cementite-type Pd$_{3}$P(0 1 0) slab, 11.1 Å thin film; r²SCAN; density of states within about 0.2 eV of the Fermi level 0.313 states/eV per atom
black As, isolated sheet, layer count 4; PBE+D3(BJ); density of states within about 0.2 eV of the Fermi level 0.074 states/eV per atom